First-principles data

The reaction [C2H3O2]* + Ru(acac)3 → acac* + [C2H3O2]Ru(acac)2 (Ru(acac)3 = tris(acetylacetonato)ruthenium) at a full inhibitor layer of acetic acid (bound by AcOH + OH* → C2H3O2* + H2O; 3.4 per nm²) on a-SiO₂ slab with 4.1 surface OH per nm² (lateral cell area 1.45 nm², under 10 Pa of gas) was studied in transition-state theory on rev-vdW-DF2//r2SCAN+rVV10 (remark: not checked against measurements; crowded by its periodic images; from a constrained structure, not a true saddle; one patch of a glass that a learned potential made; the slab has a lower form; with estimated vibrations), where its log10 of the surface reaction rate constant relative to the adsorbed state, k in s⁻¹, T = 250 °C equals -13.5.